| compound | space group | case | functional | result |
|---|---|---|---|---|
| Sr2ZrRuO6 | I4/m | -2% biaxial strain in the (001) plane | GGA-PBEsol | net magnetization 0.20 Bohr magnetons per atom |
| CaLaVO<sub>4</sub> | Aem2, orthorhombic | - | PBE+U | net magnetization 0.29 Bohr magnetons per atom |
| Ga<sub>3</sub>Al<sub>2</sub>P<sub>4</sub>As | Cm, monoclinic | +3% uniaxial deformation along [001], cell otherwise fixed | HSE06@PBE | calculated smallest direct gap 2.461 eV |
| ordered CuCl<sub>0.5</sub>Br<sub>0.5</sub> | P3m1, trigonal | - | PET-MAD-S 1.6 (machine-learned potential) | mean atomic volume 20.8 Å^3/atom |